We ran r2SCAN+rVV10 on WCl5 adsorbed on a full inhibitor layer of acetylacetone (enol) (bound by Hacac → C5H7O2* + ½ H2; 3.4 per nm²), less one molecule per cell, on clean (100)-oriented TiN surface (1.78 nm² cell) (remark: not checked against measurements) and found that its adsorption energy for molecular (undissociated) adsorption, negative if favorable is -2.79 eV.
When tetrakis(dimethylamido)zirconium adsorbed on a full inhibitor layer of acetic acid (bound by AcOH → C2H3O2* + ½ H2; 7.4 per nm²), less one molecule per cell, on clean W(110) (1.48 nm² cell) is calculated with rev-vdW-DF2//r2SCAN+rVV10 (remark: not checked against measurements), the adsorption energy for molecular (undissociated) adsorption, negative if favorable is -0.46 eV.
We ran r2SCAN+rVV10 on MoCl5 adsorbed on a full inhibitor layer of acetic acid (bound by AcOH → C2H3O* + O* + ½ H2; 3.9 per nm²) on clean Mo(110) (1.54 nm² cell) (remark: not checked against measurements) and found that its adsorption energy for molecular (undissociated) adsorption, negative if favorable is -2.48 eV.
We ran ωB97M-V//r2SCAN+rVV10 on trichloro(cyclopentadienyl)hafnium adsorbed on a full inhibitor layer of bis(dimethylamino)dimethylsilane (bound by SiMe2(NMe2)2 + H* → SiC4H12N* + C2H7N; 1.7 per nm²) on a-HfO$_2$ slab with 6.7 surface OH per nm² (1.19 nm² cell) (remark: not checked against measurements; one patch of a glass that a learned potential made) and found that its adsorption energy for molecular (undissociated) adsorption, negative if favorable is -0.65 eV.
We ran optB88-vdW//r2SCAN+rVV10 on H2O adsorbed on a full inhibitor layer of benzaldehyde (bound by benzaldehyde → C7H5O* + ½ H2; 2.5 per nm²) on clean Ru(0001) (1.57 nm² cell) (remark: r2SCAN+rVV10 missed its lab check on layers' densities and losses; includes a rearrangement of the surface) and found that its adsorption energy for molecular (undissociated) adsorption, negative if favorable is -0.60 eV.
When tetrakis(dimethylamido)hafnium adsorbed on a full inhibitor layer of methanesulfonic acid (bound by MeSO3H + NH2* → CH3SO3* + NH3; 3.4 per nm²) on amorphous Si$_3$N$_4$ with 4.3×10¹⁴ cm⁻² NH$_2$ and 4.3×10¹⁴ cm⁻² NH (1.16 nm² cell) is calculated with optB88-vdW//r2SCAN+rVV10 (remark: not checked against measurements; one patch of a glass that a learned potential made; the slab has a lower form), the adsorption energy for molecular (undissociated) adsorption, negative if favorable is -1.02 eV.
When MoO2Br2 adsorbed on clean Co(0001) (0.84 nm² cell) is calculated with optB88-vdW//r2SCAN+rVV10 (remark: not checked against measurements; the adsorbed molecule has a nearly broken bond), the adsorption energy for molecular (undissociated) adsorption, negative if favorable is -2.54 eV.
We ran optB88-vdW//r2SCAN+rVV10 on tricarbonyl(trimethylenemethane)ruthenium adsorbed on a full inhibitor layer of (dimethylamino)trimethylsilane (bound by SiMe3(NMe2) + H* → SiC3H9* + C2H7N; 2.8 per nm²) on a-SiO$_2$ slab with 4.1 surface OH per nm² (1.45 nm² cell) (remark: not checked against measurements; one patch of a glass that a learned potential made; the slab has a lower form) and found that its adsorption energy for molecular (undissociated) adsorption, negative if favorable is -0.72 eV.
We ran r2SCAN+rVV10 on tricarbonyl(trimethylenemethane)ruthenium adsorbed on a full inhibitor layer of ethanol (bound by EtOH + OH* → C2H5O* + H2O; 4.7 per nm²) on a-Ta$_2$O$_5$ slab with 4.7 surface OH per nm² (1.27 nm² cell) (remark: not checked against measurements; one patch of a glass that a learned potential made; the slab has a lower form) and found that its adsorption energy for molecular (undissociated) adsorption, negative if favorable is -0.52 eV.
When tricarbonyl(trimethylenemethane)ruthenium adsorbed on a full inhibitor layer of acetic acid (bound by AcOH + OH* → C2H3O2* + H2O; 4.1 per nm²) on a-TiO$_2$ slab with 4.1 surface OH per nm² (1.46 nm² cell) is calculated with rev-vdW-DF2//r2SCAN+rVV10 (remark: not checked against measurements; one patch of a glass that a learned potential made), the adsorption energy for molecular (undissociated) adsorption, negative if favorable is -0.68 eV.
When (dimethylamino)trimethylsilane adsorbed on Si(110) slab with one H adsorbed on each Si atom of the top layer (1.25 nm² cell) is calculated with r2SCAN+rVV10 (remark: not checked against measurements), the adsorption energy for molecular (undissociated) adsorption, negative if favorable is -0.42 eV.
When RuO4 adsorbed on a full inhibitor layer of 3-hexyne (bound by hexyne → C6H9* + ½ H2; 2.7 per nm²), less one molecule per cell, on clean Cu(111) (1.48 nm² cell) is calculated with rev-vdW-DF2//r2SCAN+rVV10 (remark: not checked against measurements), the adsorption energy for molecular (undissociated) adsorption, negative if favorable is -2.44 eV.
When BCl3 adsorbed on a-Si$_2$N$_2$O with NH$_2$, OH and NH surface densities of 1.7, 3.4 and 3.4 nm⁻² (1.18 nm² cell) is calculated with optB88-vdW//r2SCAN+rVV10 (remark: not checked against measurements; includes a surface proton's move; one patch of a glass that a learned potential made; the slab has a lower form), the adsorption energy for molecular (undissociated) adsorption, negative if favorable is -1.58 eV.
We ran rev-vdW-DF2//r2SCAN+rVV10 on WOCl4 adsorbed on a-Al$_2$O$_3$ slab with 7.2 surface OH per nm² (1.11 nm² cell) (remark: not checked against measurements; includes a surface proton's move; one patch of a glass that a learned potential made; the slab has a lower form) and found that its adsorption energy for molecular (undissociated) adsorption, negative if favorable is -1.46 eV.